Computed values

compound & symmetry & method & avg. Bader charge (La) [e] & avg. Bader charge (Sc) [e] & avg. Bader charge (Ru) [e] & avg. Bader charge (Ge) [e] \\
\hline
tetragonal RuScLaGe$_{2}$ & #119 & r2SCAN & 1.47 & 1.51 & -0.92 & -1.03 \\